DFT results

compound & system & theory & remark & result \\
\hline
a single Al adatom on Cu(110) under 1.5% of biaxial tension & - & transition-state theory on r2SCAN+rVV10 & not checked against measurements & k_hop per path along the easiest direction (T = 25 °C) 1.6e+09 s⁻¹; k_hop per path along the easiest direction (T = 100 °C) 7.3e+09 s⁻¹; k_hop per path along the easiest direction (T = 250 °C) 4.2e+10 s⁻¹; k_hop per path along the easiest direction (T = 400 °C) 1.1e+11 s⁻¹ \\
β-Ga2O3 & S–S complex (S_O–S_O), charge +2, on the O site with 3 Ga at 1.84 to 1.94 Å, atom: Ga with 3 O at 1.80 to 1.83 Å and 1 S at 2.27 Å, 2.3 Å from the defect & HSE06 ΔSCF on r2SCAN geometries & such values missed their lab check, which had only other elements & Ga 2p core-level shift relative to the same site in the perfect crystal 0.98 eV; Ga 2p binding energy minus its site-averaged value in the defect-free lattice 1.02 eV \\